single N-for-O substitution in a low-density model of amorphous InGaZnO4 at 5.24 g/cm³, site: O, original coordination: 2 Zn (2.02, 2.04 Å) + 2 In (2.22, 2.23 Å), Fermi level: CBM, reference states: ½N2 and ½O2
functional: HSE06
remark: a learned potential made the glass; not checked against measurements, and a related check on crystals missed; one site in one model
energy of formation for charge state -1: 3.56 eV

CH2CCH adsorbed on Mo(110)
functional: RPBE//rev-vdW-DF2
remark: the same calculation in rev-vdW-DF2 missed its lab check
formation energy relative to CH4(g) and H2(g): 2.67 eV

CC(C)O/Ru(10-15)
functional: optB88-vdW//rev-vdW-DF2
remark: the same calculation in rev-vdW-DF2 missed its lab check
energy of formation from CH4(g), H2O(g) and H2(g): 3.89 eV